Calculated properties

Task: estimate the PBEsol result for ScCo2Si2 (I4/mmm).
Answer: E_form -0.86 eV atom⁻¹

Q: What does r²SCAN give for SnWO4 (I41/a)?
A: The E_form is -1.95 eV atom⁻¹.
Measurements on SnWO4 (phase not stated) find a formation enthalpy of -1163 kJ/mol (298 K).

Task: estimate the vdW-DF-cx result for YGaH (Cmcm).
Answer: E_form -0.73 eV atom⁻¹

Task: estimate the r²SCAN result for CaSe (P63/mmc).
Answer: E_form -2.25 eV atom⁻¹
In experiments on CaSe (Fm-3m), the formation enthalpy is -1.985 eV/atom (powder, 298.15 K, aqueous solution calorimetry).

Q: What does r2SCAN+rVV10 give for Mo3Sb5Te2 (I4/mmm)?
A: The E_form is -0.16 eV atom⁻¹.

Q: What does r²SCAN give for Cs2MgSnCl6 (Fm-3m)?
A: The E_form is -1.95 eV atom⁻¹.

Task: estimate the HSE06 result for CsIn(TeO3)BrCl (P-1).
Answer: E_form -1.40 eV atom⁻¹

Q: What does r²SCAN give for Cs2SmReN4 (P21/m)?
A: The E_form is -0.86 eV atom⁻¹.

Q: What does r²SCAN give for MgTiIr2 (Fm-3m)?
A: The E_form is -0.86 eV atom⁻¹.

Task: estimate the r²SCAN result for Ti4MoAl (P3m1).
Answer: E_form -0.20 eV atom⁻¹

Q: What does r2SCAN+U give for NiMnAl2O6 (R3)?
A: The E_form is -2.47 eV atom⁻¹.

Task: estimate the r²SCAN result for Sc2VMoC4 (P-6m2).
Answer: E_form -0.59 eV atom⁻¹